First-principles data

SrLa5Al5MoO18 (P4mm)
functional: r²SCAN
remark: the crystal is unstable
reaction exothermicity with solid nickel: 0.56 eV per Ni atom